Calculated properties

With HSEsol, we obtain for AlIn7P6As2 (space group C2) (remark: doubtful: it includes the strain energy of another functional's geometry) a mixing enthalpy with respect to I212121 In₄P₃As and I212121 Al₄P₃As of 1.986 meV per atom.